DFT results

At the PBEsol ΔSCF on r2SCAN+rVV10 geometries level, a surface C atom (bonded to 3 H, and to C of the adsorbate; 1.7 Å above the adsorbate-free surface's top heavy atom) beside reacted butanal (turned into C5H11O (with CH3 from the slab, on Si)) on amorphous SiO₂ (OSiMe3: 2.1 nm⁻², OH: 2.1 nm⁻²) (surface coverage 0.69 nm⁻²) (remark: its lab check passed, but had no case like this; one small patch, and a learned potential made the glass; the surface is metastable, as it has a lower form; other products may be lower) shows a BE(C 1s) relative to E_vac of the surface prior to adsorption (single-line experimental calibration) of 289.60 eV.